Calculated properties

With r2SCAN, we obtain for a Zn atom (bonded to 4 O; 2.80 Å from the defect) at an O vacancy (charge +2; the missing O was bonded to 3 In; nearest metals In at 2.2 Å, In at 2.3 Å, In at 2.4 Å, Zn at 2.8 Å and Ga at 3.4 Å) in amorphous InGaZnO4 (cooled at 3 K/ps) (remark: such values missed their lab check; a learned potential made the glass; includes a lasting rearrangement of the glass) a quadrupole coupling C_Q of ⁶⁷Zn of 18.8 MHz and a field-gradient asymmetry η of 0.79.
Calculations on a Zn atom (bonded to 3 O; to 4 O without the defect; 3.45 Å from the defect) at interstitial H (charge -1; as a hydroxyl; nearest metals Zn at 2.4 Å, Zn at 2.4 Å, In at 2.6 Å, Zn at 2.7 Å and Zn at 2.7 Å) in amorphous In-Ga-Zn-O (In:Ga:Zn = 1:3:6) with r2SCAN (remark: such values missed their lab check; a learned potential made the glass; metals trap two of the electrons, and in HSE06 such forms are almost never as stable as charge +1) yield a quadrupole coupling C_Q of ⁶⁷Zn of 14.4 MHz and a field-gradient asymmetry η of 0.25.